Computed values

tetragonal C8H32N4O16P4 in I-4, at 2 GPa
functional: r2SCAN+D3(BJ)
remark: without LO-TO splitting
highest Γ-point phonon frequency: 3446 cm⁻¹

trigonal BeZn5S5Se in P3m1
functional: DFT (PBEsol)
remark: without LO-TO splitting
highest Γ-point phonon frequency: 583 cm⁻¹

orthorhombic Hg2Cd3Se4Te in Imm2
functional: Stillinger-Weber (force field)
remark: without LO-TO splitting
highest Γ-point phonon frequency: 253 cm⁻¹

monoclinic C4H10N2S4 in P21/c, at 8 GPa
functional: rVV10
remark: without LO-TO splitting
highest Γ-point phonon frequency: 3283 cm⁻¹

trigonal BaGeV2O8 in P-3m1
functional: CHGNet 0.3.0 (machine-learned potential)
remark: without LO-TO splitting
highest Γ-point phonon frequency: 901 cm⁻¹

LaFe2Pb in P63/mmc
functional: DFT (r2SCAN)
remark: doubtful; without LO-TO splitting
highest Γ-point phonon frequency: 214 cm⁻¹

tetragonal Mn2Ti2CSi2 in I4/mmm
functional: PET-OMat-S (machine-learned potential)
remark: without LO-TO splitting
highest Γ-point phonon frequency: 737 cm⁻¹

tetragonal Mg4MnPd5 in P4/mmm
functional: SevenNet-l3i5 (machine-learned potential)
remark: not the ground state; without LO-TO splitting
highest Γ-point phonon frequency: 289 cm⁻¹